CrLuO3 (100) surface (space group Pnma, No. 62), 8.2 Å film by GGA-PBEsol (remark: not the ground state) -> calculated energy gap 0.4 eV
AlN (10-10) surface, 5.4 Å film by PBE+rVV10L -> CBM depth below vacuum 3.3 eV [measured: AlN (wurtzite, P63mc): electron affinity 1.9 eV (298 K)]
Al2PAs (space group Pmn21, No. 31) by GGA-PBEsol -> lowest q = 0 optical phonon frequency ν_opt (minus sign if imaginary) 86.29 cm⁻¹
Ga2NbSc (110) surface (space group P4/mmm, No. 123), 10.2 Å film by MACE-MPA-0 (machine-learned potential) -> E_surf 1.3 J m-2
NbHfCN (11-20) surface (space group P-6m2, No. 187), 3.7 Å film by GGA-PBE (remark: doubtful) -> density of states within about 0.2 eV of the Fermi energy 0.308 states/eV per atom
NiCoSi4 (11-20) surface (space group R-3m, No. 166), 7.5 Å film by GGA-PBE (remark: doubtful: it includes the strain energy of another functional's geometry) -> E_surf 1.5 J m-2
AlGaIn2As3P (010) surface (space group Cm, No. 8), 10.3 Å film by GGA-PBEsol -> E_surf 0.7 J m-2
Ga4N3Cl3 (space group Cm, No. 8), 2D slab, 1 layer by PBE+D3(BJ) (remark: doubtful) -> ionization energy 6.6 eV
Nb3TaAs2P2 (space group Cm, No. 8), substitutional sulfur impurity at the phosphorus site (S_P) (next to 6 Nb), 25% S by GGA-PBEsol -> density of states within about 0.4 eV of the Fermi energy 0.276 states/eV per atom
alpha-quartz GeO2 (0001) surface, 9.4 Å film by WC -> CBM depth below vacuum 5.5 eV
SnSiO4 (010) surface (space group Cmmm, No. 65), 9.7 Å film by rev-vdW-DF2 -> ionization energy 7.2 eV
GeSi3 (space group R3m), neutral F interstitial, 32-atom cell, Si-rich by r²SCAN (remark: doubtful: it includes the strain energy of another functional's geometry) -> formation energy -1.3 eV
MgCa3Te8 (space group R-3, No. 148) by GGA-PBEsol -> volume per atom 33 Å3/atom
HfZr2NbN4 (space group P-6m2), O substituting for N (next to 3 Nb and 3 Zr), 1 in 16 by GGA-PBE -> density of states within about 0.4 eV of the Fermi energy 0.331 states/eV per atom
Ga5P2As3 (11-20) surface (space group R3m, No. 160), 5.9 Å film by GGA-PBEsol -> ionization energy 5.2 eV
Cd4Se2STe (space group Pm, No. 6) by Stillinger-Weber (force field) -> G_VRH 29.17 GPa, Hill-averaged Young's modulus 73.67 GPa, maximum phonon frequency at Γ (simulation cell) 353.1 cm⁻¹, mixing energy relative to Cd4Se3Te and Cd4S3Te in the Pmm2 structure 2.250 meV/atom, Hill-averaged Poisson ratio 0.263, polycrystalline longitudinal sound velocity 4.020 km/s
fcc Mg, neutral interstitial hydrogen atom (H_i), 36-atom cell by GGA-PBEsol -> maximum change in position of a host atom 0.044 Å
Pd by GGA-PBE (remark: doubtful: the average over energy may be far from the value at the Fermi level itself, and can even change the other way) -> density of states within about 0.4 eV of the Fermi energy 1.646 states/eV per atom
chalcopyrite InAgTe2 by DFT-LDA -> lattice parameter along the a axis 6.362 Å, cell length c 12.66 Å, volumetric mass density 6.197 g/cm³, average distance from each atom to its closest neighbor 2.732 Å, min. internuclear distance 2.713 Å [measured: a = 6.42, c = 12.59 Å (chalcopyrite, 298 K), density 6.12 g/cm³ (chalcopyrite, X-ray)]
AlMnY (100) surface (space group P4/nmm, No. 129), 10.5 Å film by GGA-PBEsol -> work function 3.7 eV
MoTiS2Se2 (space group P3m1, No. 156), neutral interstitial fluorine atom (F_i), 24-atom cell by r2SCAN+D3(BJ) -> maximum change in position of a host atom 0.751 Å
ZrHf (space group P-6m2, No. 187), substitutional sodium impurity at the zirconium site (Na_Zr), 1 in 18 by r²SCAN (remark: doubtful: it includes the strain energy of another functional's geometry) -> substitution energy E_sub 1.9 eV
InAg3 (100) surface (space group C2/m, No. 12), 10.1 Å film by GGA-PBE -> E_surf 0.5 J m-2
Au3RbSe2 (space group P-3m1, No. 164), substitutional antimony impurity at the selenium site (Sb_Se), 16.7% Sb by GGA-PBEsol -> calculated maximum gap around the Fermi energy 0.711 eV, calculated E_LUMO − E_HOMO 0.000 eV